DFT results

| Compound | Space group | Functional | Density of electronic states g(E) within roughly 0.2 eV on either side of the Fermi level [states/eV per atom] |
|---|---|---|---|
| rhombohedral Al4CuAg2 | #166 | DFT-PBEsol | 0.272 |